Simulation summary

compound  space group  system  functional  remark  result
Ti2Ge  I4/mcm  -  r2SCAN+rVV10  -  average volume per atom 16.0 A^3/atom
Al6P5As  P-4m2  uniaxial strain ε = -1.6% along [001]  PBEsol  -  average volume per atom 20.8 A^3/atom
YScB4  Pmmm  (1,1) superlattice  PBEsol  -  total EPC strength λ 0.349; conduction-electron mean free path at 300 K 10.33 nm
Ta3NbMo2  P4/mmm  -  PBEsol  -  average volume per atom 16.7 A^3/atom
AlSbO4 (aluminium antimonate)  P2/c  -  RS-DDH  -  theoretical band gap 5.03 eV
VWN2  P-62m  -  HSE06  doubtful: it includes the strain energy of another functional's geometry  excess enthalpy over a mechanical mixture of P-6m2 WN and P-6m2 VN -95.48 meV atom⁻¹
Sn2GeSi  P3m1  -  PBEsol  -  near-Fermi-level density of states (DOS, window half-width ≈ 0.2 eV) 0.170 states/eV per atom; VRH shear modulus G 26.58 GPa; Hill-averaged Young's modulus 68.63 GPa; elastic stiffness constant C11 86.83 GPa; elastic stiffness constant C12 43.24 GPa; elastic stiffness constant C13 28.60 GPa
Fr2CdTe2  Ibam  -  r2SCAN  -  formation energy per atom -1.06 eV per atom
NaTl2NbSe4  I-42m  -  PBEsol  -  static relative permittivity 20.9
Ti4RhCu  P4/mmm  -  PET-OMat-S (machine-learned potential)  -  VRH shear modulus G 60.40 GPa; Hill-averaged Young's modulus 157.8 GPa; elastic stiffness constant C11 219.4 GPa; elastic stiffness constant C12 88.40 GPa; elastic stiffness constant C13 114.2 GPa; elastic stiffness constant C33 158.2 GPa
NbVRuC  P-3m1  -  PBEsol  -  theoretical band gap 0.00 eV
MoPt  Pmma  uniaxial strain ε = -1% along [001]  HSE06  -  theoretical band gap 0.00 eV
NbZn2Ga  P4/mmm  uniaxial strain ε = -1.5% along [100]  PBEsol  -  near-Fermi-level density of states (DOS, window half-width ≈ 0.2 eV) 0.213 states/eV per atom; Fermi velocity averaged over the Fermi surface 7.463 10⁵ m/s; E_strain 2.141 meV atom⁻¹; σ (uniaxial, tension positive) -3.053 GPa
Cu3PSe4  I-42m  -  SevenNet-0 (machine-learned potential)  without LO-TO splitting  highest phonon wavenumber at q = 0 (without LO–TO splitting) 269 cm^-1
Ta5Rh2  I4/mmm  -  SevenNet-0 (machine-learned potential)  -  average volume per atom 17.3 A^3/atom
WPd2  Immm  -  r2SCAN  without LO-TO splitting  highest phonon wavenumber at q = 0 (without LO–TO splitting) 223 cm^-1